First-principles data

According to transition-state theory on optB88-vdW//r²SCAN+rVV10 (no better than guessing on published processes), the initial uptake of tricarbonyl(trimethylenemethane)ruthenium with no inhibitor on bare Ru(0001) surface relative to the β-Si3N4(0001) surface with OH and NH densities of 6.0 and 6.0 nm⁻² (precursor at 10 Pa) (remark: r2SCAN+rVV10 missed its lab check on sticking probabilities; first steps on ideal surfaces, not a film's selectivity; the limits are for a further step that takes 1 s or no time; the slab has a lower form; this approach missed its lab check on selectivity; uptake on Ru(0001) may be too high; uptake on hydroxylated Si3N4 may be too low) has a lower bound on log₁₀(r_Ru(0001)/r_Si3N4) for hydroxylated Si3N4 at 250 °C of 11.2, a lower bound on log₁₀(r_Ru(0001)/r_Si3N4) for hydroxylated Si3N4 at 350 °C of 10.2, an upper-bound log₁₀ uptake-rate ratio, Ru(0001)/hydroxylated Si3N4, at 250 °C of 12.5 and an upper-bound log₁₀ uptake-rate ratio, Ru(0001)/hydroxylated Si3N4, at 350 °C of 12.3.

At the r²SCAN+rVV10 level, the added Rh atom (originally bonded to 3 Rh) carrying 2 HCOO on Rh(111) with an adatom (1.55 nm² cell) (remark: its electronic state is in doubt; r2SCAN+rVV10's magnetism here may be an artefact) shows a q_Bader(Rh) of 0.50 e, a total net charge on the ligands (Bader) of -1.15 e, a Δz(Rh), outward positive of -0.12 Å, a bond length from the Rh atom to its nearest bonded surface atom of 2.40 Å and a number of bonds still linking the Rh atom to the surface of 3.